First-principles data

## ScNiGa4 (P2_1/m, monoclinic), Ga-site Cd (2-fold site), 1 of 16 replaced
PBEsol results
D(E) averaged from about 0.4 eV below to about 0.4 eV above EF: 0.321 states/eV per atom

## Mg2Pb2S3Se (Pm, monoclinic)
mBEEF results
computed largest Eg near the Fermi energy: 1.280 eV
computed gap between the highest occupied and lowest unoccupied levels: 1.280 eV